Simulation summary

According to r2SCAN+rVV10, CdAl4Sb4S in R3m (at 300 K) has a Λ_median of heat-carrying phonons of 93 nm, a median speed of heat-carrying phonons of 2.2 km s⁻¹ and a median relaxation time of heat-carrying phonons of 45 ps.